First-principles data

| compound | space group | case | functional | lowest Γ-point phonon frequency excluding acoustic modes (imaginary reported as negative) [1/cm] | mean κ<sub>lat</sub> (T = 300 K) [W/m-K] | κ<sub>lat</sub> ⊥ c at 300 K [W/m-K] | lattice thermal conductivity κ<sub>L</sub> along c at 300 K [W/m-K] | lattice thermal conductivity (κ<sub>xx</sub> + κ<sub>yy</sub> + κ<sub>zz</sub>)/3 at 300 K with one isotope per element [W/m-K] | measured |
|---|---|---|---|---|---|---|---|---|---|
| AlN | P4<sub>2</sub>/mnm | -1% biaxial strain in the (110) plane | DFT (r2SCAN) | 121.2 | 259.8 | 224.9 | 329.6 | 260.1 | unstrained AlN (P63mc): thermal conductivity 180 W/(m K) (ceramic, sintered), thermal conductivity 170 W/(m K) (packaging ceramic); unstrained AlN (wurtzite, P63mc): thermal conductivity 260 W/(m K) |